formula  functional  distance to the nearest Ti atom (at the step's foot) [Å]  magnitude of its Hirshfeld spin moment (at the step's foot) [μB]
isolated Au adatom at the B-type step (triangular microfacet) on Ti(0001)  DFT-PBEsol  2.67  0.00